Simulation summary

Within r²SCAN+D3(BJ), a sheet of 3R-MoSSe [R3m] (2 layers) is found to have a cleavage energy of 0.5 J m-2.